| formula | case | method | remark | BE(Ru 3d5/2) relative to the Fermi edge with single-line experimental calibration [eV] | Ru 3d5/2 core-level shift with respect to the substrate line [eV] |
|---|---|---|---|---|---|
| adsorbate-free Ru (0001) facet | surface Ru atom (bonded to 9 Ru, and to C and Ru of the adsorbate; 0.2 Å above the adsorbate-free surface's top heavy atom; one of 2 alike) beside reacted RuCpEt(CO)2 (split into C8H10ORu (on Ru) and CO (on Ru)), at a coverage of 0.99/nm² | PBEsol ΔSCF on r²SCAN+rVV10 geometries | its lab check passed, but had no case like this; other products may be lower | 279.75 | -0.24 |